Computed values

6-atom Mg cluster on the clean buckled-dimer Si(100)-p(2×2) surface, lowest flat-lying form; r2SCAN+rVV10; minimum Mg-Mg interatomic distance in the cluster 2.94 Å; min. distance to a surface silicon atom 2.57 Å; sum of the Hirshfeld spin moments of the cluster atoms 0.0 μB; cluster–support adhesion energy, E_adh (gas-phase cluster fixed in the adsorbed geometry as reference, positive for binding) 11.44 eV
magnesium cluster of 2 atoms on Ru(0001) precovered with a complete H layer in fcc threefold hollows, lowest flat-lying form; r2SCAN+rVV10; minimum Mg-Mg interatomic distance in the cluster 2.88 Å; min. distance to a surface hydrogen atom 2.03 Å; sum of the Hirshfeld spin moments of the cluster atoms 0.4 μB; cluster–support adhesion energy, E_adh (gas-phase cluster fixed in the adsorbed geometry as reference, positive for binding) 3.51 eV
Mg_4 on tetragonal W2N (β-Mo2N type), clean (001) surface, lowest flat-lying form; GGA-PBEsol (remark: the surface is metastable, as it has a lower form); minimum Mg-Mg interatomic distance in the cluster 3.12 Å; min. distance to a surface nitrogen atom 2.13 Å; Bader net charge on the supported cluster (positive = electron-deficient) 4.39 e; sum of the Hirshfeld spin moments of the cluster atoms 0.0 μB; cluster–support adhesion energy, E_adh (gas-phase cluster fixed in the adsorbed geometry as reference, positive for binding) 8.83 eV
Mg5 cluster on Pt(111), lowest heaped or upright form; r2SCAN+rVV10 (remark: the program warned about an electronic state); minimum Mg-Mg interatomic distance in the cluster 3.00 Å; min. distance to a surface platinum atom 2.53 Å; Bader net charge on the supported cluster (positive = electron-deficient) 4.52 e; sum of the Hirshfeld spin moments of the cluster atoms 0.0 μB; cluster–support adhesion energy, E_adh (gas-phase cluster fixed in the adsorbed geometry as reference, positive for binding) 12.83 eV